DFT results

C on N's site in β-TaON (P21/c) was studied in r²SCAN with HSE06 band edges, where its number of unpaired electrons per defect of charge +3 equals 0.00, its number of unpaired electrons per defect of charge +2 equals 1, its number of unpaired electrons per defect of charge +1 equals 0.00 and its number of unpaired electrons per defect of charge -1 equals 0.00.